Simulation summary

Task: estimate the r²SCAN+rVV10 result for melt-quenched amorphous Si0.65Mg0.35O0.57N0.72 (remark: a learned potential made the glass).
Answer: harmonic heat capacity (500 K) 0.998 J/(g K) and harmonic heat capacity (600 K) 1.06 J/(g K)

Task: estimate the r²SCAN+rVV10 result for melt-quenched amorphous Te73In14Ga8Se5 (remark: a learned potential made the glass).
Answer: harmonic heat capacity (100 K) 0.173 J/(g K), harmonic heat capacity (150 K) 0.191 J/(g K), harmonic heat capacity (200 K) 0.199 J/(g K), harmonic heat capacity (250 K) 0.203 J/(g K), harmonic heat capacity (300 K) 0.205 J/(g K) and harmonic heat capacity (400 K) 0.207 J/(g K)

Task: estimate the r²SCAN+rVV10 result for melt-quenched amorphous Ta2O5-Bi2O3 (41 mol% Bi2O3, balance Ta2O5) (remark: a learned potential made the glass).
Answer: harmonic heat capacity (500 K) 0.306 J/(g K) and harmonic heat capacity (600 K) 0.316 J/(g K)

Task: estimate the r²SCAN+rVV10 result for amorphous Zr2Al2O7 (remark: a learned potential made the glass).
Answer: harmonic heat capacity (500 K) 0.681 J/(g K) and harmonic heat capacity (600 K) 0.710 J/(g K)

Task: estimate the r²SCAN+rVV10 result for amorphous B47Al33Si20 oxide (remark: a learned potential made the glass).
Answer: harmonic heat capacity (500 K) 1.09 J/(g K) and harmonic heat capacity (600 K) 1.17 J/(g K)

Q: What does r²SCAN+rVV10 give for melt-quenched amorphous SiO2-Y2O3-B2O3 (24.1 mol% Y2O3 and 13.8 mol% B2O3, balance SiO2) (remark: a learned potential made the glass)?
A: The harmonic heat capacity (500 K) is 0.749 J/(g K) and the harmonic heat capacity (600 K) is 0.792 J/(g K).

Q: What does r²SCAN+rVV10 give for melt-quenched amorphous Se74Ge26 (remark: a learned potential made the glass)?
A: The harmonic heat capacity (500 K) is 0.316 J/(g K) and the harmonic heat capacity (600 K) is 0.318 J/(g K).

Task: estimate the r²SCAN+rVV10 result for melt-quenched amorphous Al0.71La0.15Ba0.14O0.84N0.39 (remark: a learned potential made the glass).
Answer: harmonic heat capacity (500 K) 0.612 J/(g K) and harmonic heat capacity (600 K) 0.639 J/(g K)

Task: estimate the r²SCAN+rVV10 result for amorphous Hf90La10 oxide (remark: a learned potential made the glass).
Answer: harmonic heat capacity (500 K) 0.321 J/(g K) and harmonic heat capacity (600 K) 0.331 J/(g K)

Task: estimate the r²SCAN+rVV10 result for melt-quenched amorphous Al0.74Si0.26O0.76N0.58 (remark: a learned potential made the glass).
Answer: harmonic heat capacity (500 K) 0.995 J/(g K) and harmonic heat capacity (600 K) 1.06 J/(g K)

Task: estimate the r²SCAN+rVV10 result for melt-quenched amorphous In2O3-SnO2-WO3 (34.8 mol% SnO2 and 20.3 mol% WO3, balance In2O3) (remark: a learned potential made the glass).
Answer: harmonic heat capacity (100 K) 0.159 J/(g K), harmonic heat capacity (150 K) 0.229 J/(g K), harmonic heat capacity (200 K) 0.283 J/(g K), harmonic heat capacity (250 K) 0.322 J/(g K), harmonic heat capacity (300 K) 0.351 J/(g K) and harmonic heat capacity (400 K) 0.388 J/(g K)

Q: What does r²SCAN give for a-Fe68Zr20Co12 (remark: a learned potential made the glass)?
A: The harmonic heat capacity (100 K) is 0.231 J/(g K), the harmonic heat capacity (150 K) is 0.303 J/(g K), the harmonic heat capacity (200 K) is 0.338 J/(g K), the harmonic heat capacity (250 K) is 0.356 J/(g K), the harmonic heat capacity (300 K) is 0.367 J/(g K) and the harmonic heat capacity (400 K) is 0.378 J/(g K).

Task: estimate the r²SCAN+rVV10 result for amorphous Si58N42 at 2.467 g/cm³ (remark: a learned potential made the glass).
Answer: harmonic heat capacity (100 K) 0.208 J/(g K), harmonic heat capacity (150 K) 0.370 J/(g K), harmonic heat capacity (200 K) 0.510 J/(g K), harmonic heat capacity (250 K) 0.624 J/(g K), harmonic heat capacity (300 K) 0.716 J/(g K) and harmonic heat capacity (400 K) 0.845 J/(g K)

Task: estimate the r²SCAN+rVV10 result for melt-quenched amorphous ZrO2/Al2O3-doped SiO2 (12.2 mol% ZrO2 and 11.1 mol% Al2O3) (remark: a learned potential made the glass).
Answer: harmonic heat capacity (100 K) 0.249 J/(g K), harmonic heat capacity (150 K) 0.390 J/(g K), harmonic heat capacity (200 K) 0.508 J/(g K), harmonic heat capacity (250 K) 0.606 J/(g K), harmonic heat capacity (300 K) 0.686 J/(g K) and harmonic heat capacity (400 K) 0.807 J/(g K)

Q: What does r²SCAN give for a-Fe53Co31B16 (remark: a learned potential made the glass)?
A: The harmonic heat capacity (500 K) is 0.479 J/(g K) and the harmonic heat capacity (600 K) is 0.486 J/(g K).

Task: estimate the r²SCAN+rVV10 result for amorphous In57Hf25Al18 oxide (remark: a learned potential made the glass).
Answer: harmonic heat capacity (100 K) 0.152 J/(g K), harmonic heat capacity (150 K) 0.224 J/(g K), harmonic heat capacity (200 K) 0.280 J/(g K), harmonic heat capacity (250 K) 0.323 J/(g K), harmonic heat capacity (300 K) 0.354 J/(g K) and harmonic heat capacity (400 K) 0.394 J/(g K)

Q: What does r²SCAN+rVV10 give for melt-quenched amorphous Si0.51B0.49O1.15N0.4 (remark: a learned potential made the glass)?
A: The harmonic heat capacity (100 K) is 0.266 J/(g K), the harmonic heat capacity (150 K) is 0.420 J/(g K), the harmonic heat capacity (200 K) is 0.558 J/(g K), the harmonic heat capacity (250 K) is 0.680 J/(g K), the harmonic heat capacity (300 K) is 0.785 J/(g K) and the harmonic heat capacity (400 K) is 0.954 J/(g K).

Task: estimate the r²SCAN+rVV10 result for melt-quenched amorphous Hf0.71La0.23Al0.06O1.01N0.57 (remark: a learned potential made the glass).
Answer: harmonic heat capacity (100 K) 0.123 J/(g K), harmonic heat capacity (150 K) 0.175 J/(g K), harmonic heat capacity (200 K) 0.216 J/(g K), harmonic heat capacity (250 K) 0.246 J/(g K), harmonic heat capacity (300 K) 0.269 J/(g K) and harmonic heat capacity (400 K) 0.297 J/(g K)

Q: What does r²SCAN+rVV10 give for melt-quenched amorphous Nb2O5-TiO2 (43.9 mol% Nb2O5, balance TiO2) (remark: a learned potential made the glass)?
A: The harmonic heat capacity (100 K) is 0.212 J/(g K), the harmonic heat capacity (150 K) is 0.328 J/(g K), the harmonic heat capacity (200 K) is 0.419 J/(g K), the harmonic heat capacity (250 K) is 0.488 J/(g K), the harmonic heat capacity (300 K) is 0.539 J/(g K) and the harmonic heat capacity (400 K) is 0.606 J/(g K).

Q: What does r²SCAN+rVV10 give for melt-quenched amorphous Se46Ge25Ga19Te10 (remark: a learned potential made the glass)?
A: The harmonic heat capacity (500 K) is 0.304 J/(g K) and the harmonic heat capacity (600 K) is 0.306 J/(g K).

Q: What does r²SCAN+rVV10 give for melt-quenched amorphous Ta2O5-Al2O3-Nb2O5-HfO2 (19.8 mol% HfO2, 16.2 mol% Al2O3 and 14.4 mol% Nb2O5, balance Ta2O5) (remark: a learned potential made the glass)?
A: The harmonic heat capacity (500 K) is 0.406 J/(g K) and the harmonic heat capacity (600 K) is 0.422 J/(g K).

Task: estimate the r²SCAN+rVV10 result for amorphous Ge11Se81Te8 (remark: a learned potential made the glass).
Answer: harmonic heat capacity (100 K) 0.218 J/(g K), harmonic heat capacity (150 K) 0.255 J/(g K), harmonic heat capacity (200 K) 0.274 J/(g K), harmonic heat capacity (250 K) 0.284 J/(g K), harmonic heat capacity (300 K) 0.289 J/(g K) and harmonic heat capacity (400 K) 0.295 J/(g K)

Q: What does r²SCAN+rVV10 give for melt-quenched amorphous Si0.22C0.46N0.14H0.18 (2.382 g/cc) (remark: a learned potential made the glass)?
A: The harmonic heat capacity (500 K) is 1.19 J/(g K) and the harmonic heat capacity (600 K) is 1.31 J/(g K).

Task: estimate the r²SCAN+rVV10 result for melt-quenched amorphous HfO2-Y2O3-Al2O3 (21.5 mol% Y2O3 and 17.4 mol% Al2O3, balance HfO2) (remark: a learned potential made the glass).
Answer: harmonic heat capacity (500 K) 0.429 J/(g K) and harmonic heat capacity (600 K) 0.444 J/(g K)

Task: estimate the r²SCAN result for amorphous Co62P24B14 (remark: a learned potential made the glass).
Answer: harmonic heat capacity (100 K) 0.219 J/(g K), harmonic heat capacity (150 K) 0.325 J/(g K), harmonic heat capacity (200 K) 0.392 J/(g K), harmonic heat capacity (250 K) 0.435 J/(g K), harmonic heat capacity (300 K) 0.463 J/(g K) and harmonic heat capacity (400 K) 0.496 J/(g K)

Task: estimate the r²SCAN+rVV10 result for melt-quenched amorphous Si0.65C0.17N0.18 (2.502 g/cc) (remark: a learned potential made the glass).
Answer: harmonic heat capacity (500 K) 0.926 J/(g K) and harmonic heat capacity (600 K) 0.971 J/(g K)

Q: What does r²SCAN+rVV10 give for melt-quenched amorphous WO3/Ga2O3-doped ZnO (14.7 mol% WO3 and 4.7 mol% Ga2O3) (remark: a learned potential made the glass)?
A: The harmonic heat capacity (500 K) is 0.505 J/(g K) and the harmonic heat capacity (600 K) is 0.520 J/(g K).

Task: estimate the r²SCAN+rVV10 result for melt-quenched amorphous Te40As27Ge19Se14 (remark: a learned potential made the glass).
Answer: harmonic heat capacity (500 K) 0.255 J/(g K) and harmonic heat capacity (600 K) 0.257 J/(g K)

Q: What does r²SCAN+rVV10 give for melt-quenched amorphous Ta2O5-Bi2O3-TiO2 (21.4 mol% TiO2 and 12.5 mol% Bi2O3, balance Ta2O5) (remark: a learned potential made the glass)?
A: The harmonic heat capacity (500 K) is 0.354 J/(g K) and the harmonic heat capacity (600 K) is 0.367 J/(g K).

Task: estimate the r²SCAN+rVV10 result for melt-quenched amorphous Se70As16Ge14 (remark: a learned potential made the glass).
Answer: harmonic heat capacity (500 K) 0.316 J/(g K) and harmonic heat capacity (600 K) 0.317 J/(g K)

Task: estimate the r²SCAN+rVV10 result for melt-quenched amorphous Si0.23C0.49N0.28 (2.348 g/cc) (remark: a learned potential made the glass; the alloy has partly unmixed).
Answer: harmonic heat capacity (500 K) 1.10 J/(g K) and harmonic heat capacity (600 K) 1.19 J/(g K)

Q: What does r²SCAN+rVV10 give for amorphous Zn32Al31In28Sn9 oxide (remark: a learned potential made the glass)?
A: The harmonic heat capacity (500 K) is 0.558 J/(g K) and the harmonic heat capacity (600 K) is 0.578 J/(g K).